Computed values

At the RPBE on rescaled r2SCAN geometries level, the F interstitial in zirconium disilicide (ZrSi2) (space group Cmcm) (P_F2 = 1 bar, solid solution only, compounds not considered) (remark: not checked against measurements) shows a log₁₀ ceq (dissolved F atoms per host atom, T = 400 °C) of -2.5 and a log₁₀ ceq (dissolved F atoms per host atom, T = 800 °C) of -3.2.

According to PBEsol on rescaled r2SCAN geometries, interstitial F in Au (space group Fm-3m) (under 1 bar of F2, if no compound forms) (remark: not checked against measurements) has a log₁₀ ceq (dissolved F atoms per host atom, T = 100 °C) of -10.1, a log₁₀ ceq (dissolved F atoms per host atom, T = 400 °C) of -7.3 and a log₁₀ ceq (dissolved F atoms per host atom, T = 800 °C) of -5.9.